DFT results

Sc(N(CH3)2)3 adsorbed on Al/Sc-terminated Al3Sc(111) precovered with 15.3 Al per nm², 2.03 nm² cell by rev-vdW-DF2 (remark: the surface itself rearranges; an adsorbed state may be short-lived) => shortest bond from adsorbate Sc to surface Al 2.92 Å, shortest bond from adsorbate N to surface Al 1.95 Å, longest Sc-N bond length within the adsorbate 2.31 Å, C-N bond length within the adsorbate 1.48 Å